First-principles data

Within transition-state theory on r2SCAN+rVV10, MoCl5 adsorbed on a full inhibitor layer of diethyl sulfide (bound by Et2S → C2H5S* + C2H5*; 2.7 per nm²) on bare W(110) (1.48 nm² cell) (remark: not checked against measurements; the inhibitors move aside, over an unknown barrier; with estimated vibrations) is found to have a Arrhenius activation energy of molecular desorption (400 °C) of 3.88 eV, a log10 of the prefactor of molecular desorption in s⁻¹ (400 °C) of 18.7, a log10 of the rate constant of molecular desorption in s⁻¹ (250 °C) of -18.8, a log10 of the rate constant of molecular desorption in s⁻¹ (400 °C) of -10.4 and a log10 of the rate constant of molecular desorption in s⁻¹ (550 °C) of -5.1.

Tris(acetylacetonato)ruthenium adsorbed on a full inhibitor layer of acetic acid (bound by AcOH + NH2* → C2H3O2* + NH3; 4.3 per nm²), less one molecule per cell, on amorphous Si3N4 surface with 4.3 NH2 nm⁻² and 4.3 NH nm⁻² (1.16 nm² cell) was studied in transition-state theory on HSE06-D3(BJ)//r2SCAN+rVV10 (remark: not checked against measurements; one patch of a glass that a learned potential made; the slab has a lower form; with estimated vibrations), where its Arrhenius activation energy of molecular desorption (250 °C) equals 1.11 eV, its log10 of the rate constant of molecular desorption in s⁻¹ (150 °C) equals 6.0, its log10 of the rate constant of molecular desorption in s⁻¹ (250 °C) equals 8.6 and its log10 of the rate constant of molecular desorption in s⁻¹ (350 °C) equals 10.3.

PH3 adsorbed on amorphous SiO2 with 4.1 OH per nm² (1.45 nm² cell) was studied in transition-state theory on ωB97M-V//r2SCAN+rVV10 (remark: not checked against measurements; one patch of a glass that a learned potential made; the slab has a lower form), where its Arrhenius activation energy of molecular desorption (250 °C) equals 0.34 eV, its log10 of the rate constant of molecular desorption in s⁻¹ (150 °C) equals 10.7, its log10 of the rate constant of molecular desorption in s⁻¹ (250 °C) equals 11.5, its log10 of the rate constant of molecular desorption in s⁻¹ (350 °C) equals 12.0 and its log10 of the rate constant of molecular desorption in s⁻¹ (450 °C) equals 12.3.